PET-OMAD-S (machine-learned potential) predicts that a neutral Ti vacancy in Ti3Ge [Pm-3n] (32-atom cell, Ge-rich) has a defect formation energy of 0.90 eV.
WC gives Ru6Ge2Si [P-62m] a mean density of states in a window of roughly ±0.4 eV centred on EF of 1.200 states/eV per atom.